Calculated properties

DFT-HSE06 gives In replacing Ga paired with a native O interstitial (In_Ga–O_i) in monoclinic gallia (energetically preferred configuration in each charge state) (remark: it may have changed its form; not checked against measurements) a change in formation energy at -2% biaxial strain in the (001) plane (charge -2, Fermi level at the valence band top) of 378 meV.